Relaxed structures from a DFT study of W on Al's site in Ga7AlAs8 (F-43m)

They can include metastable forms and reference structures, such as a clean host or a free molecule. Learned potentials proposed many of the starting structures, and made any amorphous part.

A periodic cell (Al7As64Ga56W, charge -1), relaxed in r2SCAN:
128
Lattice="-11.3396 0 11.3396 0 11.3396 11.3396 -11.3396 11.3396 0" pbc="T T T"
As -1.42 1.415 1.419
As -4.255 4.249 1.417
As -7.09 7.084 1.416
As -9.925 9.92 1.421
Ga -2.836 5.667 2.835
Ga -5.673 8.502 2.836
Ga -8.508 11.342 2.836
Ga -11.338 14.17 2.835
As -4.256 1.412 4.255
As -7.09 4.249 4.255
As -1.418 4.25 4.254
As -9.928 7.084 4.255
As -4.257 7.082 4.256
As -12.757 9.925 4.255
As -7.09 9.922 4.255
As -9.934 12.747 4.257
Al -5.672 5.665 5.672
Ga -8.509 8.503 5.673
Ga -2.836 8.503 5.672
Al -11.343 11.334 5.671
Ga -5.673 11.346 5.672
Ga -14.175 14.17 5.672
As -7.09 1.411 7.089
As -9.928 4.25 7.09
As -4.256 4.249 7.089
As -12.761 7.085 7.093
As -7.088 7.082 7.087
As -1.417 7.084 7.088
As -15.592 9.921 7.093
As -9.926 9.92 7.09
As -4.256 9.922 7.089
As -12.757 12.752 7.088
As -7.092 12.756 7.091
As -9.924 15.586 7.09
Ga -8.509 5.667 8.508
Ga -11.343 8.498 8.503
Ga -5.673 8.503 8.508
Ga -14.18 11.338 8.504
Ga -8.503 11.339 8.502
Ga -2.837 11.342 8.507
Ga -17.013 14.169 8.509
Ga -11.34 14.175 8.503
Ga -14.176 17.006 8.508
Ga -11.338 19.844 8.508
As -9.926 1.416 9.924
As -7.091 4.25 9.927
As -12.754 4.252 9.93
As -15.592 7.085 9.922
As -9.927 7.084 9.926
As -4.256 7.084 9.927
As -18.428 9.925 9.928
As -12.761 9.917 9.923
As -7.091 9.92 9.925
As -1.422 9.92 9.923
As -4.258 12.746 9.933
As -15.596 12.753 9.928
As -9.925 12.754 9.924
As -12.759 15.589 9.925
As -7.09 15.586 9.923
As -9.933 18.423 9.932
Al -11.342 5.665 11.342
Ga -14.182 8.497 11.341
Ga -8.504 8.498 11.342
Al -17.013 11.334 11.342
Ga -11.343 11.334 11.342
Al -5.672 11.334 11.342
Ga -0.003 11.337 11.341
Ga -19.849 14.17 11.347
Ga -14.181 14.175 11.344
Ga -8.504 14.175 11.339
Ga -2.836 14.17 11.337
Al -11.343 17.006 11.342
Ga -14.176 19.844 11.346
Ga -8.509 19.844 11.337
Ga -17.014 17.007 11.35
As -9.93 4.252 12.754
As -12.758 7.083 12.757
As -7.094 7.086 12.76
As -15.594 9.919 12.759
As -9.924 9.917 12.761
As -4.256 9.925 12.756
As -18.426 12.748 12.752
As -12.76 12.753 12.76
As -7.089 12.753 12.756
As -15.596 15.586 12.76
As -9.926 15.588 12.758
As -12.754 18.423 12.753
Ga -11.342 8.497 14.181
Ga -14.182 11.338 14.181
Ga -8.505 11.338 14.179
Ga -17.027 14.175 14.181
Ga -11.345 14.175 14.18
Ga -5.673 14.17 14.175
Ga -19.844 16.993 14.18
Ga -14.18 17.019 14.179
Ga -8.509 17.006 14.175
Ga -17.002 19.84 14.179
Ga -11.347 19.843 14.175
Ga -14.175 22.674 14.174
As -9.923 7.087 15.591
As -12.76 9.92 15.593
As -7.094 9.921 15.591
As -15.593 12.756 15.593
As -9.928 12.752 15.595
As -18.41 15.611 15.618
As -12.761 15.586 15.594
As -15.614 18.406 15.614
Al -11.343 11.334 17.012
Ga -19.846 14.172 16.998
Ga -14.181 14.175 17.026
Ga -8.51 14.169 17.011
Ga -22.672 17.006 17.01
W -17.009 17.004 17.008
Ga -11.352 17.006 17.012
Ga -19.842 19.838 17.024
Ga -14.18 19.84 17.001
Ga -17.012 22.668 17.011
As -9.929 9.925 18.426
As -12.753 12.748 18.425
As -15.619 15.611 18.409
As -18.408 18.398 18.407
Ga -16.998 14.172 19.845
Ga -11.348 14.17 19.847
Ga -19.846 17.019 19.845
Ga -14.18 16.993 19.843
Ga -17.025 19.838 19.841
Ga -19.849 22.673 19.848
Ga -17.011 17.006 22.672

A periodic cell (Al7As64Ga56W, atomic moments summing to 0.9 μB), relaxed in r2SCAN:
128
Lattice="-11.3396 0 11.3396 0 11.3396 11.3396 -11.3396 11.3396 0" pbc="T T T"
Ga -5.67 5.668 0.002
Ga -11.339 11.338 0.003
As -1.42 1.416 1.416
As -4.253 4.252 1.421
As -7.088 7.086 1.419
As -9.919 9.921 1.418
Ga -8.504 5.665 2.837
Ga -2.836 5.673 2.838
Ga -11.336 8.507 2.839
Ga -5.668 8.504 2.837
Ga -14.174 11.341 2.839
Ga -8.505 11.339 2.839
Ga -11.343 14.17 2.839
As -4.255 1.416 4.257
As -7.086 4.251 4.256
As -1.421 4.251 4.255
As -9.92 7.086 4.255
As -4.257 7.085 4.258
As -12.751 9.929 4.251
As -7.088 9.921 4.255
As -9.935 12.745 4.253
Ga -11.337 5.668 5.673
Al -5.67 5.667 5.672
Ga -0.003 5.668 5.671
Ga -14.168 8.512 5.666
Ga -8.505 8.504 5.676
Ga -2.836 8.504 5.67
Al -11.341 11.336 5.677
Ga -5.672 11.34 5.672
Ga -14.176 14.172 5.676
Ga -8.513 14.163 5.663
As -7.087 1.416 7.089
As -9.919 4.251 7.09
As -4.255 4.251 7.089
As -12.752 7.09 7.086
As -7.084 7.085 7.087
As -1.421 7.085 7.089
As -15.584 9.93 7.092
As -9.925 9.92 7.091
As -4.255 9.921 7.088
As -7.095 12.749 7.091
As -12.753 12.757 7.089
As -9.927 15.585 7.083
Ga -8.506 -0.001 8.505
Ga -11.337 2.831 8.505
Ga -14.165 5.682 8.514
Ga -8.504 5.673 8.507
Ga -17.001 8.514 8.509
Ga -11.339 8.503 8.509
Ga -5.673 8.504 8.508
Ga -0.005 8.507 8.505
Ga -14.171 11.345 8.511
Ga -8.507 11.333 8.51
Ga -2.836 11.338 8.505
Ga -17.008 14.172 8.508
Ga -11.34 14.175 8.509
Ga -5.678 14.162 8.512
Ga -14.176 17.005 8.507
Ga -8.521 16.994 8.518
As -9.921 1.417 9.928
As -12.755 4.249 9.923
As -7.089 4.25 9.924
As -15.595 7.088 9.927
As -9.925 7.085 9.926
As -4.254 7.085 9.925
As -18.427 9.926 9.922
As -12.757 9.921 9.926
As -7.087 9.921 9.927
As -1.421 9.922 9.928
As -4.253 12.75 9.926
As -15.593 12.756 9.929
As -9.923 12.756 9.925
As -12.756 15.592 9.926
As -7.086 15.588 9.927
As -9.931 18.429 9.927
Al -11.342 5.671 11.34
Ga -5.673 5.668 11.342
Ga -19.842 8.503 11.337
Ga -14.175 8.502 11.344
Ga -8.505 8.502 11.34
Al -17.006 11.336 11.341
Ga -11.339 11.338 11.343
Al -5.673 11.336 11.342
Ga -19.843 14.174 11.347
Ga -14.174 14.175 11.341
Ga -8.507 14.175 11.344
Ga -2.838 14.174 11.338
Al -11.342 17.005 11.344
Ga -14.178 19.843 11.345
As -9.93 4.25 12.758
As -12.756 7.085 12.757
As -7.087 7.087 12.759
As -15.592 9.92 12.758
As -9.923 9.919 12.76
As -4.252 9.926 12.761
As -18.425 12.749 12.756
As -12.758 12.754 12.758
As -7.086 12.756 12.754
As -15.597 15.587 12.757
As -9.924 15.593 12.759
As -12.753 18.43 12.76
Ga -8.518 5.679 14.17
Ga -11.342 8.501 14.177
Ga -5.68 8.516 14.174
Ga -14.173 11.333 14.176
Ga -8.51 11.347 14.172
Ga -17.004 14.162 14.174
Ga -11.34 14.174 14.174
Ga -5.672 14.172 14.177
Ga -14.161 16.992 14.168
As -9.926 7.091 15.6
As -12.756 9.92 15.594
As -7.099 9.93 15.592
As -15.588 12.75 15.594
As -9.928 12.758 15.595
As -18.418 15.608 15.603
As -12.752 15.584 15.601
As -15.596 18.412 15.595
Ga -8.513 8.514 17.022
Al -11.342 11.339 17.008
Ga -14.169 14.164 17.02
Ga -8.505 14.172 17.009
W -17.006 17.011 17.013
Ga -17.011 22.676 17.012
As -9.934 9.932 18.432
As -12.749 12.747 18.432
As -15.602 15.606 18.423
As -18.423 18.408 18.425

A periodic cell (Al3As32Ga28W, charge +2, net moment 1 μB), relaxed in HSE06:
64
Lattice="0 11.3396 0 -11.3396 0 0 0 0 11.3396" pbc="T T T"
As -7.083 1.421 1.397
As -1.402 1.423 1.405
As -9.912 4.25 1.395
As -4.24 4.251 1.389
As -7.079 7.09 1.39
As -1.413 7.095 1.415
As -9.909 9.932 1.405
As -4.235 9.92 1.413
Ga -8.495 0.011 2.816
Ga -2.817 0.008 2.815
Ga -11.319 2.834 2.815
Ga -5.615 2.804 2.786
Ga -2.797 5.628 2.799
Ga -8.528 5.715 2.786
Ga -11.326 8.517 2.813
Ga -5.704 8.539 2.797
As -9.908 1.422 4.239
As -4.246 1.404 4.241
As -7.058 4.279 4.204
As -1.389 4.255 4.238
As -9.928 7.087 4.24
As -7.075 9.942 4.241
As -1.414 9.918 4.229
As -4.31 7.01 4.267
Ga -2.792 2.807 5.605
Ga -8.524 8.538 5.605
Al -11.33 0.002 5.662
Ga -5.666 0.009 5.662
Ga -8.513 2.819 5.697
W -5.692 5.641 5.694
Ga -11.325 5.668 5.661
Ga -2.792 8.543 5.71
As -7.079 1.41 7.081
As -1.408 1.424 7.083
As -9.923 4.254 7.08
As -4.242 4.266 7.084
As -7.076 7.074 7.089
As -1.394 7.085 7.074
As -9.909 9.922 7.083
As -4.249 9.939 7.074
Ga -8.502 0.004 8.501
Ga -2.82 0.008 8.496
Ga -11.325 2.829 8.502
Ga -5.695 2.806 8.527
Ga -8.533 5.638 8.532
Ga -2.794 5.714 8.526
Ga -11.325 8.513 8.499
Ga -5.617 8.536 8.525
As -9.919 1.409 9.915
As -4.243 1.412 9.916
As -1.402 4.248 9.911
As -7.079 4.255 9.925
As -9.922 7.089 9.921
As -4.24 7.092 9.929
As -7.083 9.927 9.911
As -1.404 9.93 9.907
Ga -11.333 0 11.332
Ga -8.503 2.829 11.319
Ga -2.816 2.829 11.319
Ga -5.66 5.671 11.327
Al 0 5.675 11.336
Ga -8.504 8.517 11.322
Ga -2.81 8.521 11.333
Al -5.659 11.335 11.334

A periodic cell (Al3As32Ga28W, charge +1, net moment 2 μB), relaxed in HSE06:
64
Lattice="0 11.3396 0 -11.3396 0 0 0 0 11.3396" pbc="T T T"
Al -0.004 5.673 0.003
Ga -2.825 8.511 -0.001
Al -5.662 11.332 0.002
As -7.086 1.416 1.409
As -1.413 1.417 1.411
As -9.92 4.248 1.409
As -4.244 4.253 1.404
As -7.084 7.092 1.404
As -1.417 7.094 1.416
As -9.919 9.923 1.412
As -4.243 9.919 1.417
Ga -8.505 0.006 2.826
Ga -11.331 2.832 2.826
Ga -5.636 2.817 2.808
Ga -8.519 5.698 2.808
Ga -2.817 5.651 2.816
Ga -5.685 8.519 2.817
Ga 0 8.511 2.825
Ga -2.825 11.337 2.825
As -9.926 1.41 4.247
As -4.247 1.406 4.246
As -7.096 4.239 4.231
As -1.404 4.253 4.243
As -9.93 7.088 4.245
As -7.084 9.932 4.243
As -1.418 9.918 4.242
As -4.27 7.066 4.27
Ga -2.809 2.817 5.634
Ga -8.52 8.526 5.634
Ga -5.666 -0.001 5.665
Ga -8.525 2.81 5.684
W -5.692 5.644 5.689
Ga -11.336 5.67 5.666
Ga -2.817 8.519 5.686
Al -0.003 11.332 5.661
As -7.084 1.408 7.084
As -1.41 1.416 7.085
As -4.232 4.241 7.093
As -9.928 4.252 7.084
As -7.094 7.104 7.093
As -1.404 7.092 7.084
As -9.919 9.926 7.086
As -4.244 9.932 7.084
Ga -8.505 0.002 8.504
Ga -2.826 0.006 8.504
Ga -11.334 2.831 8.504
Ga -5.685 2.811 8.524
Ga -8.525 5.652 8.524
Ga -2.809 5.698 8.518
Ga -11.33 8.51 8.504
Ga -5.636 8.526 8.519
As -9.923 1.413 9.922
As -4.248 1.41 9.925
As -1.41 4.248 9.919
As -7.085 4.252 9.927
As -9.925 7.088 9.925
As -4.246 7.088 9.929
As -7.087 9.926 9.918
As -1.412 9.923 9.918
Ga -8.504 2.831 11.333
Ga -2.827 2.832 11.33
Ga -5.667 5.67 11.336
Ga -8.504 8.51 11.33
Ga -11.337 11.338 11.337

A periodic cell (Al3As32Ga28W, net moment 1 μB), relaxed in HSE06 with forces of up to 0.13 eV/Å left:
64
Lattice="0 11.3396 0 -11.3396 0 0 0 0 11.3396" pbc="T T T"
Ga -8.501 2.837 -0.001
Al -0.009 5.674 0.004
Al -5.663 11.333 0
As -7.08 1.415 1.411
As -1.417 1.416 1.409
As -9.928 4.254 1.405
As -4.246 4.254 1.408
As -7.087 7.085 1.411
As -1.412 7.097 1.417
As -9.915 9.924 1.41
As -4.242 9.922 1.414
Ga -8.499 0.002 2.832
Ga -2.833 0.003 2.833
Ga -11.338 2.834 2.827
Ga -5.649 2.827 2.825
Ga -8.508 5.668 2.828
Ga -2.82 5.665 2.825
Ga -11.327 8.504 2.832
Ga -5.679 8.516 2.82
As -9.94 1.399 4.243
As -1.409 4.249 4.247
As -4.253 7.085 4.247
As -7.086 9.924 4.25
As -1.415 9.917 4.238
As -4.251 1.416 4.253
As -7.079 4.245 4.262
As -9.918 7.083 4.254
Ga -5.671 0.001 5.667
Ga -8.523 2.812 5.657
Ga -2.825 2.83 5.67
Ga -11.335 5.666 5.668
W -5.67 5.671 5.664
Ga -8.507 8.508 5.673
Ga -2.824 8.508 5.668
Al -0.009 11.327 5.66
As -7.089 1.419 7.083
As -1.401 1.414 7.083
As -9.912 4.252 7.082
As -4.259 4.259 7.077
As -7.077 7.074 7.088
As -1.409 7.088 7.085
As -9.928 9.931 7.084
As -4.246 9.928 7.08
Ga -8.5 0 8.499
Ga -2.828 0.006 8.497
Ga -11.326 2.836 8.499
Ga -5.675 2.823 8.513
Ga -8.52 5.674 8.521
Ga -2.827 5.672 8.504
Ga -11.338 8.508 8.502
Ga -5.649 8.51 8.505
As -9.913 1.418 9.919
As -4.249 1.412 9.924
As -7.089 4.251 9.92
As -1.403 4.253 9.917
As -9.936 7.09 9.932
As -4.251 7.084 9.922
As -7.08 9.923 9.916
As -1.417 9.925 9.921
Ga -11.334 0.002 11.334
Ga -2.829 2.84 11.328
Ga -5.67 5.668 11.335
Ga -8.498 8.502 11.331
Ga -2.832 8.502 11.336

A periodic cell (Al3As32Ga28W, charge +3), relaxed in HSE06:
64
Lattice="0 11.3396 0 -11.3396 0 0 0 0 11.3396" pbc="T T T"
As -7.093 1.418 1.41
As -1.407 1.42 1.407
As -9.917 4.242 1.408
As -4.254 4.253 1.392
As -7.084 7.08 1.392
As -1.42 7.105 1.419
As -9.917 9.929 1.407
As -4.23 9.917 1.418
Ga -8.508 0.006 2.817
Ga -2.819 0.011 2.818
Ga -11.329 2.828 2.817
Ga -5.607 2.789 2.784
Ga -2.775 5.598 2.774
Ga -8.547 5.728 2.785
Ga -11.325 8.516 2.818
Ga -5.739 8.562 2.771
As -9.921 1.415 4.241
As -7.065 4.27 4.243
As -1.418 9.918 4.229
As -4.255 1.399 4.254
As -1.393 4.254 4.253
As -9.936 7.081 4.254
As -7.082 9.942 4.254
As -4.353 6.984 4.354
Ga -2.785 2.789 5.604
Ga -8.547 8.551 5.605
Al -11.337 -0.001 5.667
Ga -5.673 0.007 5.673
Ga -8.539 2.798 5.714
W -5.713 5.62 5.71
Ga -11.328 5.663 5.672
Ga -2.771 8.564 5.74
As -7.088 1.406 7.088
As -1.411 1.418 7.092
As -9.932 4.248 7.089
As -4.244 4.273 7.062
As -7.061 7.091 7.06
As -1.393 7.08 7.083
As -9.918 9.926 7.092
As -4.255 9.942 7.082
Ga -8.512 0.005 8.511
Ga -2.818 0.006 8.508
Ga -11.331 2.823 8.511
Ga -5.714 2.799 8.537
Ga -8.537 5.622 8.537
Ga -2.784 5.728 8.547
Ga -11.329 8.518 8.508
Ga -5.607 8.552 8.547
As -9.924 1.411 9.924
As -4.242 1.416 9.919
As -7.089 4.248 9.93
As -1.409 4.242 9.917
As -9.921 7.093 9.92
As -4.255 7.081 9.935
As -7.094 9.927 9.918
As -1.408 9.928 9.916
Ga -11.336 0 11.335
Al -5.667 -0.001 11.337
Ga -8.511 2.824 11.331
Ga -2.818 2.828 11.328
Al -11.337 5.668 11.337
Ga -5.673 5.663 11.327
Ga -8.509 8.518 11.328
Ga -2.82 8.516 11.325

A periodic cell (Al3As32Ga28W, charge -3), relaxed in HSE06:
64
Lattice="0 11.3396 0 -11.3396 0 0 0 0 11.3396" pbc="T T T"
Ga -2.837 2.828 0.01
Ga -8.508 8.499 0.01
Ga -2.848 8.488 0.011
As -7.079 1.404 1.404
As -1.425 1.405 1.424
As -4.271 4.228 1.422
As -9.932 4.257 1.404
As -7.108 7.065 1.422
As -1.404 7.073 1.404
As -9.93 9.911 1.425
As -4.263 9.931 1.404
Ga -0.012 2.828 2.836
Ga -2.815 5.624 2.813
Ga -5.711 8.521 2.813
Ga -0.01 8.488 2.847
Ga -8.507 11.324 2.836
Ga -2.847 11.325 2.847
Ga -5.733 2.853 2.891
Ga -8.483 5.603 2.89
As -4.1 7.235 4.097
As -9.928 1.408 4.224
As -4.248 1.419 4.249
As -9.917 7.088 4.249
As -1.424 4.227 4.271
As -7.108 9.912 4.271
As -1.403 9.932 4.263
As -7.002 4.334 4.394
W -5.499 5.835 5.498
Ga -8.489 2.846 5.628
Al -11.329 0.007 5.656
Ga -5.67 0.001 5.67
Ga -2.892 2.854 5.734
Ga -11.335 5.665 5.67
Ga -8.482 8.444 5.734
Ga -2.814 8.521 5.708
As -4.397 4.334 7.003
As -7.001 6.939 7.003
As -7.084 1.431 7.084
As -1.404 1.404 7.078
As -9.905 4.251 7.084
As -1.423 7.066 7.107
As -9.932 9.932 7.078
As -4.27 9.912 7.107
Ga -5.629 2.845 8.49
Ga 0.001 2.84 8.495
Ga -2.89 5.603 8.482
Ga -8.491 5.707 8.489
Ga -5.733 8.445 8.482
Ga -0.011 8.499 8.506
Ga -8.496 11.337 8.495
Ga -2.837 11.325 8.506
As -9.918 1.418 9.917
As -4.226 1.406 9.928
As -7.085 4.251 9.903
As -1.404 4.257 9.932
As -9.93 7.109 9.928
As -4.249 7.087 9.916
As -7.079 9.932 9.932
As -1.426 9.91 9.929
Al -5.656 0.006 11.329
Ga -8.495 2.84 11.338
Al -11.33 5.679 11.329
Ga -5.671 5.665 11.333
Ga 0.001 11.336 11.337

A periodic cell (Al3As32Ga28W, charge -2, net moment 1 μB), relaxed in HSE06 with forces of up to 0.25 eV/Å left:
64
Lattice="0 11.3396 0 -11.3396 0 0 0 0 11.3396" pbc="T T T"
Ga -2.833 2.836 0.002
Ga -8.5 8.503 0.002
As -7.079 1.412 1.403
As -1.419 1.413 1.419
As -4.259 4.239 1.422
As -9.924 4.257 1.404
As -7.096 7.077 1.421
As -1.404 7.09 1.404
As -9.922 9.917 1.42
As -4.246 9.931 1.403
Ga -2.842 0 2.842
Ga -0.003 2.837 2.832
Ga -2.816 5.661 2.815
Ga -11.335 8.493 2.842
Ga -5.675 8.519 2.815
Ga -8.499 11.334 2.833
Ga -5.712 2.849 2.869
Ga -8.486 5.625 2.869
As -9.936 1.4 4.231
As -4.177 7.159 4.175
As -1.403 9.932 4.246
As -4.252 1.421 4.252
As -1.423 4.239 4.259
As -9.914 7.084 4.253
As -7.095 9.914 4.259
As -7.044 4.292 4.351
Ga -8.506 2.83 5.643
W -5.581 5.754 5.578
Al -11.336 0 5.659
Ga -2.87 2.85 5.712
Ga 0 5.667 5.668
Ga -8.485 8.466 5.712
Ga -2.816 8.519 5.673
Ga -5.669 11.337 5.669
As -4.353 4.293 7.044
As -7.043 6.982 7.044
As -7.083 1.426 7.082
As -1.404 1.411 7.077
As -9.91 4.254 7.081
As -1.422 7.078 7.096
As -9.925 9.932 7.077
As -4.258 9.913 7.095
Ga -8.494 0.002 8.493
Ga -11.332 2.841 8.494
Ga -5.643 2.829 8.505
Ga -2.869 5.624 8.485
Ga -8.507 5.692 8.506
Ga -5.713 8.467 8.484
Ga -0.002 8.503 8.499
Ga -2.834 11.334 8.498
As -9.918 1.417 9.917
As -4.233 1.399 9.937
As -7.082 4.253 9.908
As -1.403 4.258 9.924
As -9.937 7.102 9.936
As -4.253 7.084 9.912
As -7.078 9.932 9.925
As -1.421 9.916 9.92
Al -5.66 -0.001 11.337
Ga -8.494 2.842 11.331
Al -11.337 5.676 11.337
Ga -5.668 5.667 11.337
Ga -2.843 8.493 11.334
Ga -11.338 11.337 11.336

A periodic cell (Al3As32Ga28W, charge -1, net moment 2 μB), relaxed in HSE06:
64
Lattice="0 11.3396 0 -11.3396 0 0 0 0 11.3396" pbc="T T T"
Ga -8.496 2.837 0.006
As -7.079 1.408 1.415
As -1.417 1.417 1.414
As -4.256 4.244 1.421
As -9.923 4.256 1.416
As -7.084 7.089 1.415
As -1.402 7.091 1.404
As -9.922 9.916 1.414
As -4.243 9.935 1.401
Ga -2.836 0.005 2.836
Ga -0.002 2.832 2.839
Ga -8.496 5.667 2.845
Ga -2.805 5.657 2.81
Ga -11.331 8.496 2.839
Ga -5.672 8.536 2.816
Ga -8.506 11.333 2.835
Ga -5.689 2.842 2.857
As -9.942 1.392 4.242
As -4.173 7.159 4.169
As -1.401 9.934 4.24
As -4.251 1.417 4.255
As -1.423 4.24 4.26
As -7.095 4.265 4.31
As -9.913 7.085 4.26
As -7.098 9.917 4.259
W -5.592 5.716 5.569
Ga -8.522 2.816 5.653
Ga -2.863 2.847 5.708
Ga -11.337 5.663 5.667
Ga -8.482 8.473 5.713
Ga -2.814 8.531 5.665
Ga -5.672 11.338 5.669
Al -0.003 11.334 5.663
As -7.085 1.424 7.084
As -1.41 1.408 7.081
As -9.915 4.249 7.085
As -4.324 4.286 7.084
As -7.047 6.989 7.057
As -1.414 7.089 7.083
As -9.924 9.931 7.081
As -4.254 9.919 7.092
Ga -8.498 0.004 8.498
Ga -11.337 2.836 8.496
Ga -5.657 2.826 8.515
Ga -8.506 5.675 8.508
Ga -2.846 5.664 8.488
Ga -11.335 8.506 8.504
Ga -5.697 8.478 8.48
Ga -2.832 11.335 8.506
As -9.916 1.422 9.92
As -4.244 1.399 9.934
As -7.087 4.248 9.92
As -1.415 4.255 9.916
As -9.931 7.089 9.93
As -4.257 7.084 9.911
As -7.08 9.927 9.918
As -1.419 9.915 9.926
Ga -11.336 0.001 11.335
Ga -2.838 2.834 11.336
Al -11.338 5.673 11.335
Ga -5.668 5.665 11.336
Ga -8.502 8.503 11.332
Ga -2.842 8.493 11.336
Al -5.663 11.336 11.337

A periodic cell (Al3As32Ga28W, charge -1), relaxed in HSE06:
64
Lattice="0 11.3396 0 -11.3396 0 0 0 0 11.3396" pbc="T T T"
Ga -5.669 5.667 0.001
As -7.078 1.411 1.403
As -1.414 1.416 1.414
As -4.25 4.245 1.415
As -9.923 4.258 1.403
As -7.091 7.088 1.415
As -1.41 7.092 1.409
As -9.92 9.921 1.415
As -4.242 9.927 1.409
Ga -8.495 -0.001 2.831
Ga -2.837 0.007 2.836
Ga -11.335 2.84 2.83
Ga -5.685 2.836 2.844
Ga -8.499 5.652 2.844
Ga -2.827 5.674 2.827
Ga -11.332 8.498 2.836
Ga -5.661 8.51 2.827
As -9.929 1.406 4.243
As -4.246 7.09 4.245
As -1.41 9.927 4.24
As -4.255 1.417 4.255
As -1.415 4.245 4.25
As -7.063 4.272 4.285
As -9.921 7.082 4.253
As -7.089 9.919 4.25
Ga -8.506 2.83 5.65
Ga -2.844 2.835 5.687
W -5.653 5.68 5.651
Ga -0.001 5.666 5.668
Ga -8.5 8.491 5.686
Ga -2.827 8.509 5.659
Ga -5.67 11.336 5.669
Al 0 11.335 5.66
As -7.086 1.42 7.085
As -1.403 1.41 7.078
As -9.918 4.249 7.085
As -4.286 4.273 7.061
As -7.061 7.05 7.06
As -1.416 7.087 7.089
As -9.924 9.933 7.078
As -4.25 9.919 7.088
Ga -8.5 0.003 8.499
Ga -2.831 0 8.495
Ga -11.335 2.836 8.499
Ga -5.652 2.831 8.505
Ga -8.504 5.683 8.503
Ga -2.844 5.652 8.497
Ga -11.334 8.506 8.496
Ga -5.685 8.491 8.498
As -9.917 1.42 9.918
As -4.245 1.407 9.928
As -7.086 4.25 9.918
As -1.404 4.258 9.922
As -9.928 7.09 9.927
As -4.253 7.082 9.92
As -7.078 9.932 9.922
As -1.416 9.92 9.92
Ga -11.335 0.001 11.334
Ga -8.499 2.837 11.337
Ga -2.831 2.84 11.333
Al 0 5.673 11.338
Ga -8.497 8.506 11.332
Ga -2.837 8.498 11.332
Al -5.662 11.335 11.338

A periodic cell (Al3As32Ga28W, charge +3), relaxed in DD-RSH-CAM:
64
Lattice="0 11.3396 0 -11.3396 0 0 0 0 11.3396" pbc="T T T"
As -7.092 1.415 1.406
As -1.407 1.42 1.406
As -9.92 4.244 1.405
As -4.255 4.255 1.394
As -7.081 7.08 1.394
As -1.416 7.105 1.415
As -9.917 9.929 1.406
As -4.231 9.921 1.415
Ga -8.507 0.004 2.818
Ga -2.82 0.014 2.819
Ga -11.331 2.829 2.818
Ga -5.608 2.788 2.784
Ga -2.777 5.603 2.776
Ga -8.548 5.727 2.784
Ga -11.323 8.516 2.819
Ga -5.734 8.56 2.774
As -9.924 1.411 4.243
As -7.065 4.27 4.242
As -1.415 9.921 4.229
As -4.257 1.399 4.256
As -1.395 4.256 4.254
As -9.935 7.079 4.255
As -7.08 9.94 4.254
As -4.354 6.983 4.355
Ga -2.784 2.788 5.606
Ga -8.547 8.552 5.607
Ga -5.674 0.007 5.674
Ga -8.539 2.798 5.713
W -5.715 5.617 5.712
Ga -11.328 5.663 5.673
Ga -2.773 8.562 5.734
Al -11.338 11.338 5.667
As -7.088 1.407 7.087
As -1.407 1.415 7.091
As -9.93 4.249 7.088
As -4.243 4.273 7.061
As -7.061 7.092 7.06
As -1.395 7.08 7.081
As -9.921 9.93 7.091
As -4.255 9.94 7.08
Ga -8.512 0.006 8.511
Ga -2.819 0.004 8.507
Ga -11.33 2.823 8.511
Ga -5.712 2.799 8.537
Ga -8.537 5.624 8.536
Ga -2.784 5.727 8.548
Ga -11.331 8.517 8.507
Ga -5.609 8.552 8.547
As -9.924 1.411 9.924
As -4.244 1.412 9.922
As -7.088 4.249 9.929
As -1.405 4.244 9.92
As -9.924 7.091 9.923
As -4.257 7.08 9.934
As -7.092 9.93 9.921
As -1.408 9.928 9.916
Ga -11.336 0 11.335
Ga -8.511 2.824 11.328
Ga -2.819 2.829 11.33
Al -11.338 5.669 11.338
Ga -5.673 5.662 11.328
Ga -8.508 8.517 11.33
Ga -2.82 8.516 11.322
Al -5.667 11.338 11.337

A periodic cell (Al3As32Ga28W, charge +2, net moment 1 μB), relaxed in DD-RSH-CAM:
64
Lattice="0 11.3396 0 -11.3396 0 0 0 0 11.3396" pbc="T T T"
As -7.078 1.413 1.395
As -1.405 1.416 1.408
As -9.921 4.254 1.394
As -4.239 4.256 1.389
As -7.076 7.094 1.393
As -1.409 7.091 1.409
As -9.917 9.93 1.408
As -4.239 9.924 1.409
Ga -8.5 0.01 2.816
Ga -2.822 0.007 2.821
Ga -11.323 2.832 2.814
Ga -5.614 2.808 2.784
Ga -2.792 5.63 2.799
Ga -8.521 5.709 2.784
Ga -11.328 8.512 2.819
Ga -5.697 8.54 2.8
As -9.914 1.419 4.24
As -4.248 1.408 4.243
As -7.057 4.276 4.208
As -1.385 4.254 4.238
As -9.923 7.082 4.239
As -7.076 9.944 4.238
As -1.409 9.924 4.233
As -4.302 7.011 4.268
Ga -2.791 2.81 5.607
Ga -8.52 8.536 5.607
Al -11.327 0.003 5.66
Ga -5.666 0.007 5.664
Ga -8.513 2.82 5.692
W -5.687 5.647 5.687
Ga -11.327 5.669 5.663
Ga -2.79 8.543 5.701
As -7.085 1.406 7.083
As -1.407 1.415 7.077
As -9.926 4.251 7.082
As -4.243 4.267 7.076
As -7.074 7.073 7.084
As -1.393 7.091 7.074
As -9.915 9.922 7.077
As -4.242 9.94 7.072
Ga -2.82 0.007 8.501
Ga -11.335 2.831 8.503
Ga -5.689 2.806 8.521
Ga -8.532 5.644 8.529
Ga -2.792 5.708 8.517
Ga -11.327 8.516 8.502
Ga -5.616 8.535 8.519
Ga -8.503 11.338 8.504
As -9.917 1.416 9.913
As -4.244 1.412 9.922
As -7.079 4.253 9.921
As -1.402 4.255 9.922
As -9.925 7.09 9.925
As -4.241 7.085 9.922
As -7.078 9.925 9.918
As -1.407 9.929 9.914
Ga -11.331 0.003 11.33
Ga -8.502 2.832 11.326
Ga -2.814 2.828 11.326
Al -11.338 5.677 11.336
Ga -5.663 5.672 11.328
Ga -8.506 8.518 11.327
Ga -2.816 8.517 11.334
Al -5.658 11.336 11.332
